Task: estimate the r²SCAN+rVV10 result for tetragonal (P42/nmc) HfO2 with Ga on 9.38% of the cation sites and V on 9.38% of the cation sites (stress-free, one quasi-random Hf26Ga3V3O64 cell) (remark: not checked against measurements; the tetragonal cell is distorted, and is tetragonal only on average).
Answer: smallest pseudocubic lattice constant 5.004 Å, median of the three pseudocubic lattice parameters 5.031 Å and longest pseudocubic lattice parameter 5.252 Å

Task: estimate the r²SCAN on r²SCAN+rVV10 geometries result for a C atom (bonded to 3 H and C; one of 2 alike) of intact adsorbed acetylacetone (enol) on clean In0.5Ga0.5As(110) surface (coverage 0.69 per nm²) (remark: the alloy is an ordered stand-in).
Answer: ground-state q_Bader(C) -0.08 e and spread of the C 1s initial-state shifts across like atoms (highest minus lowest) 0.27 eV

Q: What does RPBE//r²SCAN+rVV10 give for the reaction N2H4(g) + C2H5* → N2H3* + C2H6(g) (exchange with a surface group; the molecule's H atom bonds to the surface group's C atom, and the rest of the molecule stays on the surface) at a surface Ga atom on otherwise clean GaN(10-10) (a neighbouring N bears H, 1.32 nm² cell) (remark: not checked against measurements)?
A: The barrier height referenced to the adsorbed state is 1.82 eV, the energy of the transition state above the separated reactants is 0.61 eV and the ΔE‡_rev (adsorbed products) is 0.93 eV.

Q: What does RPBE//rev-vdW-DF2 give for the reaction Ni(iPr-dad)2(g) + 2 SiH3CH3(g) → NiSi2(s) + 2 iPr-dad(g) + C2H2(g) + 5 H2(g) (iPr-dad: 1,4-diisopropyl-1,4-diazabutadiene) (remark: this method missed its lab check, putting depositions too far uphill)?
A: The electronic contribution to the reaction energy is 2.63 eV, the ΔrG at 200 °C, pi = 1 bar for every gas is -1.16 eV, the ΔrG at 300 °C, pi = 1 bar for every gas is -1.82 eV and the ΔrG at 400 °C, pi = 1 bar for every gas is -2.49 eV.

Q: What does rev-vdW-DF2 give for Si2H6 adsorbed on Si-terminated TaSi2(10-12) precovered with 7.9 Br per nm² (1.53 nm² cell) (remark: the surface itself rearranges; it may split as it lands; the layer has a lower arrangement that the search missed; may include a further rebuilding of the surface)?
A: The q_ads (Bader) is 0.00 e, the work function change upon adsorption, ΔΦ is 0.01 eV and the highest adsorbate normal-mode frequency (harmonic approximation) is 2163 1/cm.

Q: What does r²SCAN+rVV10 give for an isolated Pd adatom on siloxane-terminated α-quartz SiO2(0001)?
A: The nearest-neighbour distance to O at the saddle point for the most facile hop is 2.55 Å, the perpendicular height at the transition state for the most favourable hop, referenced to the clean surface's highest atom is 1.77 Å, the Bader charge in the transition state (TS) of the easiest hop is 0.03 e and the adatom spin moment magnitude (Hirshfeld) at the lowest-barrier hopping saddle point is 0.00 Bohr magnetons.

Task: estimate the PBEsol result for ZrO2 (polar orthorhombic, No. 29) doped with V on 6.25% of cation sites and N on 3.12% of anion sites (stress-free, one quasi-random Zr30V2O62N2 cell, uniform polarization reversal with the polar and spacer layers swapping roles) (remark: not checked against measurements).
Answer: energy barrier to polarisation reversal, ΔEb 28.4 meV per formula unit, energy of the switched state relative to the initial state, with the dopant sites unchanged 14.1 meV per formula unit and Psp (half the switching charge along c) 47.3 μC cm⁻²

Task: estimate the CCSD(T) with measured sublimation enthalpies and rev-vdW-DF2's formation energy of the solid result for the reaction 2 Ni(dmap)2(g) + SiH2I2(g) → Ni2Si(s) + 2 Hdmap(g) + 2 CH3N(CH3)CH2C(CH3)O(g) + H2(g) + I2(g) (Hdmap: 1-dimethylamino-2-propanol, dmap: 1-dimethylamino-2-propoxide).
Answer: change in enthalpy on reaction, ΔH, at 298 K 0.95 eV

Task: estimate the TASK result for an O vacancy near the interface of amorphous Al2O3 on ZnO(11-20) (0.6 Å into the ZnO from interface 2, at a site bonded to 1 Al + 3 Zn) (remark: one site in one model; the same calculation in HSE06 missed its lab check).
Answer: ε(+2/0) − E_VBM, ZnO 1.67 eV

Q: What does r2SCAN give for a Zn atom (bonded to 3 O; to 4 O without the defect; 1.84 Å from the defect) at an O vacancy (charge 0; the missing O was bonded to 1 In and 2 Zn; nearest metals Zn at 1.8 Å, In at 1.8 Å, Zn at 1.8 Å, In at 3.4 Å and In at 3.4 Å) in amorphous In-Ga-Zn oxide (In:Ga:Zn = 1:3:2) (remark: such values missed their lab check; a learned potential made the glass)?
A: The ⁶⁷Zn quadrupolar coupling constant C_Q is 14.9 MHz and the asymmetry ηQ of the quadrupole coupling tensor is 0.59.

Q: What does r²SCAN+rVV10 give for perovskite BaZrO3:Y,Nb (1 Y_Zr + 1 Nb_Zr per 8 f.u.) (lowest arrangement found, stress-free, space group P4/m) (remark: not checked against measurements)?
A: The normalized projection of the VBM onto O atoms is 0.89, the normalized projection of the VBM onto Y atoms is 0.08, the fraction of Nb character at the bottom of the conduction band is 0.51, the fraction of Zr character at the bottom of the conduction band is 0.38 and the fraction of O character at the bottom of the conduction band is 0.08.

Q: What does RPBE//rev-vdW-DF2 give for the surface step SiH3N(CH3)2* → N(CH3)2* + SiH3* on Si-terminated tetragonal WSi2(112) with a preadsorbed Br coverage of 6.4 nm⁻² (1.24 nm² cell) (remark: the surface itself rearranges; the layer has a lower arrangement that the search missed; the reactant is unbound in this method, so this means little)?
A: The ETS − EIS, with the adsorbed reactant as initial state is 3.17 eV.